DFT results

Compound & Symmetry & Case & Functional & Computed E_gap at the surface [eV] \\
\hline
PdF2 (100) & Pa-3, no. 205 & F termination above Pd & r2SCAN & 0.34 \\
NaAl5Ti2O12 (100) & Pbam, no. 55 & O termination above Ti, Al and 2 O & r2SCAN & 2.03 \\
alpha-NaFeO2-type KCeS2 (10-11) & - & half a plane of K termination above S & r2SCAN+rVV10 & 0.62 \\
Tl2CO3 (100) & C2/m, no. 12 & Tl termination above Tl and CO3 & r2SCAN+rVV10 & 3.03 \\
La4As2O3S6 (100) & Iba2, no. 45 & As (out of AsS) termination above S, S, S (out of AsS) and La & r2SCAN & 1.31 \\
Ca2CrTaO6 & P21/c & (010) surface, ending in 2 O over Ca & r2SCAN+U & 1.86 \\
N-Nb2O5 & C2/m & (20-1) surface, ending in O (out of NbO) over Nb (out of NbO2), 2 O (out of NbO2), Nb (out of NbO) and 2 O & r2SCAN & 1.95 \\
BaMo(BO3)2 & P-1 & (100) surface, ending in half a plane of O over B, O, half a plane of O and BaMo & r2SCAN+U & 1.59 \\
CaMoO3 & P21/c & (010) surface, ending in 2 O over O & r2SCAN+U & 1.18 \\
MgHg2Te3 (110) & Cmc21, no. 36 & MgHgTe2 termination above Hg2Te2 & r2SCAN+rVV10 & 0.75 \\
P2Te2O9 (010) & Cc, no. 9 & O termination above Te & r2SCAN & 2.97 \\
MnV2O6 (100) & C2/c, no. 15 & O termination above O, V and O & r2SCAN+U & 1.12 \\